PBE gives Sc1 V4 [P4/nmm] (NM calculation) a density of 5.33 g/cm³, a cohesive energy Ec of 5.06 eV/atom and a total DOS at the Fermi energy of 1.61 per eV per atom.
r2SCAN+D4 predicts that AlOCl [Pmmn] has a density of 2.93 g/cm³ and a formation energy with respect to competing phases of 6 meV atom⁻¹. When it is measured, the density is 2.6 g/cm³ (powder, X-ray density, X-ray diffraction).
r2SCAN predicts that Cu5Zn6S9 [P3m1] has a density of 4.65 g/cm³, a formation energy with respect to competing phases of 20 meV atom⁻¹, a cohesive energy Ec of 3.41 eV/atom and a total DOS at the Fermi energy of 0.19 per eV per atom.
r2SCAN gives Al8 As9 Zn1 [I-4m2] a density of 3.86 g/cm³, a formation energy with respect to competing phases of 37 meV atom⁻¹, a cohesive energy Ec of 3.66 eV/atom and a total DOS at the Fermi energy of 0.29 per eV per atom.
r2SCAN+rVV10 gives L21 Ru2TiSi a density of 8.78 g/cm³, a formation energy with respect to competing phases of -141 meV atom⁻¹ and a cohesive energy Ec of 6.76 eV/atom.
r2SCAN gives monoclinic LiErO2 a density of 6.87 g/cm³ and a formation energy with respect to competing phases of 13 meV atom⁻¹.
r2SCAN+rVV10 gives Cl2 F2 Th1 [R-3m] a density of 4.56 g/cm³ and a cohesive energy Ec of 5.54 eV/atom.
PBE predicts that P2 Rb1 Ru2 [I4/mmm] has a density of 5.29 g/cm³, a formation energy with respect to competing phases of -174 meV atom⁻¹, a cohesive energy Ec of 4.88 eV/atom and a total DOS at the Fermi energy of 0.48 per eV per atom.
r2SCAN predicts that Ga4 O12 Sn1 Zr2 [C2/m] has a density of 5.58 g/cm³, a formation energy with respect to competing phases of 48 meV atom⁻¹ and a cohesive energy Ec of 5.69 eV/atom.
r2SCAN predicts that YZr2C2 [R3m] has a density of 5.69 g/cm³ and a cohesive energy Ec of 6.83 eV/atom.
r2SCAN gives low-temperature LaIr2Si2 a density of 10.90 g/cm³, a formation energy with respect to competing phases of -89 meV atom⁻¹, a cohesive energy Ec of 6.63 eV/atom and a total DOS at the Fermi energy of 0.31 per eV per atom.
r2SCAN gives β-zirconium monosilicide a density of 5.62 g/cm³, a formation energy with respect to competing phases of -103 meV atom⁻¹, a cohesive energy Ec of 6.16 eV/atom and a total DOS at the Fermi energy of 0.24 per eV per atom. Experimentally, ZrSi (B27 orthorhombic, Pnma) has a density of 5.56 g/cm³.
r2SCAN gives Ca2 Co1 Mn1 Si2 [P-4m2] a density of 3.57 g/cm³, a formation energy with respect to competing phases of 80 meV atom⁻¹, a cohesive energy Ec of 4.03 eV/atom and a total DOS at the Fermi energy of 0.33 per eV per atom.
r2SCAN gives Be1 Li2 O2 [I-42d] a density of 2.50 g/cm³, a formation energy with respect to competing phases of 85 meV atom⁻¹ and a cohesive energy Ec of 4.83 eV/atom.
r2SCAN+rVV10 predicts that ordered ThNI0.5Br0.5 [P4mm] has a density of 8.09 g/cm³, a formation energy with respect to competing phases of 7 meV atom⁻¹ and a cohesive energy Ec of 6.36 eV/atom.
r2SCAN gives In2 Po1 Pt8 [P4/mmm] a density of 17.09 g/cm³, a formation energy with respect to competing phases of 59 meV atom⁻¹, a cohesive energy Ec of 5.07 eV/atom and a total DOS at the Fermi energy of 0.50 per eV per atom.
r2SCAN+rVV10 predicts that CsRh2B2 [I4/mmm] has a density of 5.97 g/cm³, a formation energy with respect to competing phases of 94 meV atom⁻¹, a cohesive energy Ec of 5.26 eV/atom and a total DOS at the Fermi energy of 0.25 per eV per atom.
PBEsol gives ZrGeSb [Pnma] a density of 7.63 g/cm³ and a total DOS at the Fermi energy of 0.43 per eV per atom.
r2SCAN predicts that Al2 C4 Ti2 W1 [P-6m2] has a density of 6.38 g/cm³, a formation energy with respect to competing phases of 48 meV atom⁻¹, a cohesive energy Ec of 6.62 eV/atom and a total DOS at the Fermi energy of 0.08 per eV per atom.
r2SCAN predicts that Li1 Mg1 Pt1 Sn1 [F-43m] has a density of 8.59 g/cm³, a cohesive energy Ec of 3.77 eV/atom and a total DOS at the Fermi energy of 0.26 per eV per atom.
r2SCAN+rVV10 gives Li3YI6 (lithium yttrium iodide) [P31m] a density of 3.99 g/cm³, a formation energy with respect to competing phases of 62 meV atom⁻¹ and a cohesive energy Ec of 3.19 eV/atom.
r2SCAN predicts that ThCuAsP [P4/nmm] has a density of 8.69 g/cm³, a formation energy with respect to competing phases of 64 meV atom⁻¹, a cohesive energy Ec of 4.98 eV/atom and a total DOS at the Fermi energy of 0.30 per eV per atom.
r2SCAN predicts that La1 Mg1 Sb1 Sn1 [P4/nmm] has a density of 5.95 g/cm³, a formation energy with respect to competing phases of 75 meV atom⁻¹, a cohesive energy Ec of 3.64 eV/atom and a total DOS at the Fermi energy of 0.27 per eV per atom.
r2SCAN+rVV10 predicts that Cl7 Nb3 Te1 [P3m1] has a density of 3.98 g/cm³, a formation energy with respect to competing phases of 14 meV atom⁻¹ and a cohesive energy Ec of 4.44 eV/atom.
r2SCAN+rVV10 predicts that Cu27 I28 Tl1 [P3] has a density of 5.92 g/cm³, a formation energy with respect to competing phases of 50 meV atom⁻¹ and a cohesive energy Ec of 2.92 eV/atom.
r2SCAN gives rhombohedral BiAlO3 [R3c] a density of 8.47 g/cm³, a formation energy with respect to competing phases of 53 meV atom⁻¹ and a cohesive energy Ec of 5.14 eV/atom. Experiment gives it a density of 8.201 g/cm³ (perovskite, from unit-cell volume).
r2SCAN gives Na2HfF6 (sodium hexafluorohafnate) [C2/c] a density of 4.88 g/cm³ and a cohesive energy Ec of 5.16 eV/atom.
r2SCAN predicts that SrB2O4 (strontium metaborate) [Pbcn] has a density of 3.34 g/cm³, a formation energy with respect to competing phases of 7 meV atom⁻¹ and a cohesive energy Ec of 6.56 eV/atom.
r2SCAN+rVV10 gives Hg1 Te4 Th1 [P4/nbm] a density of 7.24 g/cm³, a formation energy with respect to competing phases of 173 meV atom⁻¹ and a cohesive energy Ec of 3.49 eV/atom.
r2SCAN predicts that F6 Ir1 Zn1 [R-3] has a density of 6.20 g/cm³, a formation energy with respect to competing phases of -54 meV atom⁻¹ and a cohesive energy Ec of 3.75 eV/atom.
r2SCAN gives Ba4 Cd2 Pd11 [C2/m] a density of 8.70 g/cm³, a cohesive energy Ec of 3.74 eV/atom and a total DOS at the Fermi energy of 0.359 per eV per atom.
r2SCAN+rVV10 gives F2 Pb3 S2 [R-3m] a density of 7.68 g/cm³, a formation energy with respect to competing phases of 32 meV atom⁻¹ and a cohesive energy Ec of 3.92 eV/atom.